Computed values

- CoGaGe, (110) film, about 10 Å thick (on the ordered crystal's own axes), with Mn for the outermost Co: GGA-PBEsol density of states within about 0.2 eV of the Fermi level 0.621 states/eV per atom, spin polarisation near the Fermi level 0.23 %, largest spin moment on one atom 3.086 μB